Calculated properties

GdI3·9H2O (No. 59)
functional: r²SCAN+rVV10
sizes of spin moments (with spin-orbit coupling, Gd): 6.88 μB
net spin moment (with spin-orbit coupling): 6.97 μB per formula unit

HfV2Pd9 (P4/mmm)
functional: r2SCAN meta-GGA
formation energy: -0.5 eV/atom

NiFeO5P (No. 62)
functional: r²SCAN+U shifted to the HSE06 gap
onset of direct absorption at 1 per μm: 3.69 eV
calculated onset above band gap: 0.15 eV
onset of direct absorption at 10 per μm: 3.76 eV
direct absorption at 589 nm: 0.00 per μm
efficiency of an ideal solar cell 0.5 μm thick by direct absorption: 0.7 %

Hf2NiSi2 (hafnium nickel silicide) (No. 127)
functional: r2SCAN meta-GGA
states at the Fermi level: 0.36 per eV per atom

MnRuIr2 intermetallic (No. 123)
functional: r2SCAN meta-GGA
bulk modulus: 264 GPa

EuBi2 intermetallic (No. 63)
functional: r²SCAN+rVV10
nearest neighbours (Bi–Bi): 3.17 Å
nearest neighbours (Eu–Bi): 3.36 Å

C20H36N4O10 (P-1)
functional: r²SCAN+rVV10
bulk over shear modulus: 2.25
longitudinal sound speed: 4.68 km/s
transverse sound speed: 2.48 km/s
mean sound speed: 2.77 km/s
Debye temperature: 408 K
minimum lattice thermal conductivity: 1.3 W/(m K)

Ti2Fe3Ge2 (R3m)
functional: r2SCAN meta-GGA
resistivity times mean free path along worst axis: 74.3 ×10⁻¹⁶ Ω m²
spin polarisation of current: -54 %